## hydroxylated m-ZrO$_{2}$(001) slab with 7.5 bridge-bonded OH per nm² of surface, O atom (in Cl2HHfO; bonded to H and Hf, and to Zr of the surface) of the adsorbed product of the step O-HfCl3* + H2O → O-HfCl2(OH)* + HCl (earlier: HfCl4 binds at O-H and loses Cl as HCl), coverage = 0.93/nm2
r2SCAN ΔSCF on r2SCAN+rVV10 geometries results
remark: not checked against measurements; the product may have lower forms
core-level O 1s binding-energy shift (relative to O bonded to 2 H in gaseous H2O): -2.88 eV
initial-state part of the O 1s shift (relative to O bonded to 2 H in gaseous H2O): 0.32 eV
final-state (screening) part of the O 1s shift (relative to O bonded to 2 H in gaseous H2O): -3.20 eV

## a-InGaZnO (In:Ga:Zn = 5:1:6), O atom (of a hydroxyl; neighbours Zn at 1.94 Å (which has 4 O), Zn at 1.95 Å (3 O); H at 0.976 Å; 0.98 Å from the defect) at interstitial H (charge -1; as a hydroxyl; nearest metals Zn at 2.5 Å, Zn at 2.6 Å, Ga at 2.6 Å, Zn at 2.7 Å and Zn at 3.0 Å)
LAK ΔSCF on r2SCAN geometries results
remark: a learned potential made the glass; it may ionize in a larger cell; metals trap two of the electrons, and in HSE06 such forms are almost never as stable as charge +1; includes a lasting rearrangement of the glass; without the cell's charged background, about 0.2 eV higher per unit of positive charge
core-level O 1s binding-energy shift (relative to its element's mean in the defect-free film): 0.61 eV

## amorphous indium zinc oxide with an atomic In:Zn ratio of 1:5, O atom (neighbours Zn at 1.99 Å (which has 4 O), Zn at 2.00 Å (4 O), In at 2.09 Å (4 O), In at 2.23 Å (5 O); 2.73 Å from the defect) at interstitial H (charge -1; as H on metal; nearest metals In at 1.8 Å, Zn at 2.7 Å, In at 2.8 Å, Zn at 2.9 Å and Zn at 2.9 Å)
r2SCAN ΔSCF results
remark: not checked against measurements; a learned potential made the glass; usually not the lowest form at this charge; includes a lasting rearrangement of the glass; without the cell's charged background, about 0.2 eV higher per unit of positive charge
core-level O 1s binding-energy shift (relative to its element's mean in the defect-free film): 0.36 eV

## amorphous gallium zinc oxide with an atomic Ga:Zn ratio of 5:1, O atom (of a hydroxyl; neighbours Ga at 1.89 Å (which has 4 O), Ga at 2.10 Å (6 O); H at 0.967 Å; 0.97 Å from the defect) at interstitial H (charge -1; as a hydroxyl; nearest metals Ga at 2.4 Å, Ga at 2.5 Å, Ga at 2.8 Å, Ga at 3.0 Å and Ga at 3.2 Å)
r2SCAN ΔSCF results
remark: a learned potential made the glass; metals trap two of the electrons; includes a lasting rearrangement of the glass; without the cell's charged background, about 0.2 eV higher per unit of positive charge
core-level O 1s binding-energy shift (relative to its element's mean in the defect-free film): 0.70 eV

## amorphous In-Ga oxide (In:Ga = 2:1), O atom (neighbours Ga at 1.89 Å (which has 6 O), In at 2.23 Å (6 O), In at 2.26 Å (6 O), In at 2.28 Å (4 O); 3.51 Å from the defect) at an O vacancy (charge 0; the missing O was bonded to 2 In and 2 Ga; nearest metals In at 1.7 Å, Ga at 1.7 Å, In at 2.1 Å, Ga at 2.9 Å and Ga at 3.6 Å)
r2SCAN ΔSCF results
remark: not checked against measurements; a learned potential made the glass; includes a lasting rearrangement of the glass
core-level O 1s binding-energy shift (relative to its element's mean in the defect-free film): -0.47 eV

## a-InGaZnO (In:Ga:Zn = 3:2:1), O atom (of those within 4 Å) whose 1s level changes most at an O vacancy (charge 0)
LAK ΔSCF on r2SCAN geometries results
remark: not checked against measurements; a learned potential made the glass; some sites may ionize in a larger cell; some sites aren't minima in HSE06; some sites include a lasting rearrangement of the glass
core-level O 1s binding-energy shift (relative to its element's mean in the defect-free film, mean over 32 sites): -0.09 eV
core-level O 1s binding-energy shift (relative to its element's mean in the defect-free film, lowest of 32 sites): -1.25 eV
core-level O 1s binding-energy shift (relative to its element's mean in the defect-free film, highest of 32 sites): 0.83 eV
scatter (1σ) of the core-level O 1s binding-energy shift (over 32 sites): 0.43 eV
core-level O 1s binding-energy shift (relative to its element's mean in the defect-free film, mean over the 7 sites where it's bonded to 2 In and 1 Ga): -0.05 eV
core-level O 1s binding-energy shift (relative to its element's mean in the defect-free film, mean over the 3 sites where it's bonded to 3 In): -0.33 eV

## amorphous gallium zinc oxide with an atomic Ga:Zn ratio of 1:1, O atom (of a hydroxyl; neighbours Ga at 1.93 Å (which has 5 O), Zn at 2.02 Å (5 O), Zn at 2.14 Å (4 O); H at 0.983 Å; 0.98 Å from the defect) at interstitial H (charge +1; as a hydroxyl; nearest metals Zn at 2.3 Å, Ga at 2.6 Å, Ga at 2.6 Å, Zn at 2.6 Å and Zn at 2.7 Å)
r2SCAN ΔSCF results
remark: a learned potential made the glass; without the cell's charged background, about 0.2 eV higher per unit of positive charge
core-level O 1s binding-energy shift (relative to its element's mean in the defect-free film): 1.14 eV

## antiferrodistortive SrTiO$_{3}$, silver-for-titanium substitution (AgTi), charge -3, atom: O with 1 Ti at 1.78 Å, 1 Ag at 2.22 Å and 4 Sr at 2.49 to 3.09 Å, 2.2 Å from the defect
r2SCAN ΔSCF results
remark: such values missed their lab check
core-level O 1s binding-energy shift (relative to the same site in the perfect crystal): -0.27 eV
core-level O 1s binding-energy shift (relative to the mean over O's sites in the perfect crystal): -0.28 eV
initial-state part of the O 1s shift (relative to the same site in the perfect crystal): -0.24 eV
final-state (screening) part of the O 1s shift (relative to the same site in the perfect crystal): -0.03 eV

## Si(001)/SiO$_{2}$/HfO$_{2}$ stack, O atom (bonded to 2 Si at 1.60 to 1.63 Å with an angle of 136°; 4.9 Å from the defect's centre; 1.7 Å into the amorphous SiO2 from the SiO2/HfO2 interface nearest the channel's upper face) at an O vacancy (charge 0; 0.1 Å into the amorphous HfO2 from the SiO2/HfO2 interface nearest the channel's upper face) in a stack
HSE06 ΔSCF results
remark: atoms' shifts narrowly missed their lab check; one small model of the interface; includes a wider rearrangement of the stack; atoms move off their sites
core-level O 1s binding-energy shift (relative to the same atom without the defect): -0.04 eV

## amorphous gallium zinc oxide with an atomic Ga:Zn ratio of 1:5, O atom (of a hydroxyl; neighbours Zn at 1.98 Å (which has 4 O), Zn at 2.07 Å (5 O), Zn at 2.40 Å (5 O); H at 0.977 Å; 0.98 Å from the defect) at interstitial H (charge +1; as a hydroxyl; nearest metals Zn at 2.4 Å, Zn at 2.5 Å, Zn at 2.6 Å, Zn at 2.8 Å and Zn at 2.8 Å)
HSE06 ΔSCF on r2SCAN geometries results
remark: a learned potential made the glass; without the cell's charged background, about 0.2 eV higher per unit of positive charge
core-level O 1s binding-energy shift (relative to its element's mean in the defect-free film): 0.81 eV

## a-SiO$_{2}$-coated a-InGaZnO$_{4}$ (model structure 2), O atom (bonded to 3 Si at 1.77 to 1.78 Å; 2.0 Å from the defect's centre; 5.9 Å into the amorphous SiO2 from the interface) at an O vacancy (charge +2; 5.7 Å into the amorphous SiO2 from the interface) in a stack
PBEsol ΔSCF on HSE06 geometries results
remark: atoms' shifts narrowly missed their lab check; one small model of the interface; atoms move off their sites; includes this model's interface dipole
core-level O 1s binding-energy shift (relative to the mean line inside the amorphous InGaZnO4 without the defect): 4.74 eV
initial-state part of the O 1s shift (relative to the mean line inside the amorphous InGaZnO4 without the defect): 3.25 eV
final-state (screening) part of the O 1s shift (relative to the mean line inside the amorphous InGaZnO4 without the defect): 1.49 eV

## Mo(110)/a-Al$_{2}$O$_{3}$/Mo(110) stack with 6.2 extra O atoms per nm², O atom (bonded to 2 Al at 1.70 to 1.72 Å with an angle of 142°; 3.1 Å from the defect's centre; 2.7 Å into the amorphous Al2O3 from the electrode's outer plane) at Si on Mo's site (0.3 Å into the electrode from the electrode's outer plane) in a stack
LAK ΔSCF on r2SCAN geometries results
remark: atoms' shifts narrowly missed their lab check; one small model of the interface; the stack has a lower, rebuilt form
core-level O 1s binding-energy shift (relative to the same atom without the defect): -0.65 eV

## MgO, defect pair of an aluminum-for-magnesium substitution and a gallium-for-magnesium substitution (AlMg–GaMg), charge 0, atom: O with 1 Al at 1.93 Å, 4 Mg at 1.97 to 2.34 Å and 1 Ga at 2.34 Å, 1.9 Å from the defect
PBEsol ΔSCF on r2SCAN geometries results
remark: such values missed their lab check
core-level O 1s binding-energy shift (relative to the perfect crystal): -0.38 eV

## amorphous indium zinc oxide with an atomic In:Zn ratio of 1:3, O atom (of a hydroxyl; neighbours Zn at 2.06 Å (which has 4 O), Zn at 2.07 Å (4 O), In at 2.18 Å (6 O); H at 0.979 Å; 0.98 Å from the defect) at interstitial H (charge +1; as a hydroxyl; nearest metals Zn at 2.3 Å, Zn at 2.5 Å, Zn at 2.5 Å, Zn at 2.5 Å and In at 2.6 Å)
HSE06 ΔSCF on r2SCAN geometries results
remark: a learned potential made the glass; without the cell's charged background, about 0.2 eV higher per unit of positive charge
core-level O 1s binding-energy shift (relative to its element's mean in the defect-free film): 2.00 eV

## hydroxylated h-La$_{2}$O$_{3}$(0001) with 10.0 OH nm⁻², O atom (in C4H10AlO; bonded to C and Al, and to La of the surface; accepting 2 H bonds from O) of the adsorbed product of the step O-H* + AlMe2(OiPr) → O-AlMe(OiPr)* + CH4, coverage = 0.83/nm2
r2SCAN ΔSCF on r2SCAN+rVV10 geometries results
remark: its lab check passed, but had no case like this; one of several forms of this termination; the surface is metastable, as it has a lower form; the substrate's O line converged slowly; the product may have lower forms; a little less sure, as it converged slowly
core-level O 1s binding-energy shift (relative to the substrate's own line): 2.95 eV
final-state (screening) part of the O 1s shift (relative to the substrate's own line): 1.45 eV

## a-InGaZnO (In:Ga:Zn = 10:1:1), O atom (neighbours Ga at 1.86 Å (which has 4 O), In at 2.03 Å (5 O), In at 2.10 Å (6 O)), quenched structure 7, no defects
LAK ΔSCF on r2SCAN geometries results
remark: not checked against measurements; a learned potential made the glass
core-level O 1s binding-energy shift (relative to its element's mean in the defect-free film): 0.20 eV